First-principles data

At the r2SCAN level, the (0001) face of AlC2Ta2Zr (space group P63/mmc, no. 194) (slab: large) shows a r2SCAN-calculated hydrogen adsorption energy ΔE_H of -1.353 eV.
According to r2SCAN, the (101) surface of MnNi4Zn3 (space group I4/mmm) (slab: large) has a r2SCAN-calculated hydrogen adsorption energy ΔE_H of -0.72 eV, a r2SCAN-calculated sulfur adsorption energy ΔE_S of -2.00 eV and an E_ads(H) − E_ads(S) (r2SCAN) of 1.29 eV.